First-principles data

At the DFT (r2SCAN) level, Sc2PdCu2 in P4/mbm shows a real dielectric function ε_1(633 nm) of -6.8 and an imaginary part of the dielectric function at 633 nm of 10.

At the r²SCAN+rVV10 level, monoclinic Mg(SCN)2·4H2O in P2_1/c, #14 shows a mean Bader effective charge Q_B of N of -1.48 e, a mean Bader effective charge Q_B of H of 0.61 e, a mean Bader effective charge Q_B of Mg of 1.78 e, a mean Bader effective charge Q_B of C of 0.59 e, a mean Bader effective charge Q_B of O of -1.28 e and a mean Bader effective charge Q_B of S of 0.11 e.

According to DFT (r2SCAN), orthorhombic As1 N2 Ti4 in Cmcm, #63 has an abs. cross section per particle volume (small sphere in water, 400–700 nm) of 18 μm²/μm³ and an abs. cross section per particle volume (small sphere in water, 700–1350 nm) of 4.6 μm²/μm³.

At the DFT (r2SCAN) level, orthorhombic Er1 La1 S3 in Pnma, #62 shows an electron effective mass for density of states calculations of 0.47 m_0, an effective density of states in the conduction band at 300 K of 8.2e+18 per cm³, an energy separation to the next conduction band of 0.14 eV, an effective mass of holes of 1.6 m_0, a hole DOS effective mass of 1.4 m_0 and an effective density of states in the valence band at 300 K of 4.3e+19 per cm³.

According to DFT (r2SCAN), cubic Co1 Sn1 Zr1 in F-43m, #216 has a λ_dip (reflectance) of 510 nm and a reflectance at the dip minimum of 43 %.

According to DFT (r2SCAN), trigonal Hf1 Mg2 Rh3 in P-3m1, #164 has an average Bader volume of Mg of 5.2 Å³, an average Bader volume of Hf of 12.9 Å³ and an average Bader volume of Rh of 23.2 Å³.

According to DFT (r2SCAN), cubic Fe1 Hf1 Rh1 Sn1 in F-43m, #216 has an interband part of Im ε(ω) at a photon energy of 0.5 eV of 55, an interband part of Im ε(ω) at a photon energy of 0.75 eV of 32, an interband part of Im ε(ω) at a photon energy of 1 eV of 26, an interband part of Im ε(ω) at a photon energy of 1.25 eV of 19, an interband part of Im ε(ω) at a photon energy of 1.5 eV of 19 and an interband part of Im ε(ω) at a photon energy of 2 eV of 11.

According to DFT (r2SCAN), tetragonal Ba1 Cu2 Si2 in I4/mmm, #139 has a Drude plasma frequency of 5.39 eV, an rms electron group velocity at E_F of 7.30 ×10⁵ m/s, a ρ_0λ product of 12.8 ×10⁻¹⁶ Ω m², a lowest Drude plasma frequency of 5.03 eV, a highest plasma frequency ω_p in any direction of 6.04 eV and a ρ_0λ along the best axis of 11.0 ×10⁻¹⁶ Ω m².

According to DFT (r2SCAN), monoclinic Ir1 Li1 O6 Sr3 in C2/c, #15 has a conduction-band effective mass along b of 16 m_0, an electron effective mass m_e* at 7° from the (001) normal of 19 m_0 and an electron effective mass along a direction 7° from [100] of 24 m_0.

At the r²SCAN+rVV10 level, monoclinic Ag1 Pd1 Te4 in C2/m, #12 shows a bulk modulus B of 50 GPa.

At the DFT (r2SCAN) level, monoclinic Ga4 Mg3 Pt2 in C2/m, #12 shows a Pt–Ga nearest-neighbor distance of 2.51 Å and a Mg–Ga nearest-neighbor distance of 2.76 Å.

At the DFT (r2SCAN) level, tetragonal Hf2 In1 N1 Sc1 in P4/mmm, #123 shows a volume per atom of 17.6 Å³/atom.

At the DFT (r2SCAN) level, orthorhombic La2 Pt3 Zn1 in Fmmm, #69 shows an interband part of Im ε(ω) at a photon energy of 0.5 eV of 60, an interband part of Im ε(ω) at a photon energy of 0.75 eV of 32, an interband part of Im ε(ω) at a photon energy of 1 eV of 23, an interband part of Im ε(ω) at a photon energy of 1.25 eV of 18, an interband part of Im ε(ω) at a photon energy of 1.5 eV of 16 and an interband part of Im ε(ω) at a photon energy of 2 eV of 14.

At the DFT (r2SCAN) level, hexagonal C1 P3 Zr5 in P6_3/mcm, #193 shows an interband part of Im ε(ω) at a photon energy of 0.5 eV of 65, an interband part of Im ε(ω) at a photon energy of 0.75 eV of 40, an interband part of Im ε(ω) at a photon energy of 1 eV of 36, an interband part of Im ε(ω) at a photon energy of 1.25 eV of 31, an interband part of Im ε(ω) at a photon energy of 1.5 eV of 32 and an interband part of Im ε(ω) at a photon energy of 2 eV of 22.

According to DFT (r2SCAN), tetragonal Ga1 Zn7 in I4/mmm, #139 has a shortest Zn–Zn distance of 2.72 Å and a Zn–Ga nearest-neighbor distance of 2.75 Å.

According to DFT (r2SCAN), In5Sn in R32 has a shortest In–In distance of 3.28 Å and an In–Sn nearest-neighbor distance of 3.30 Å.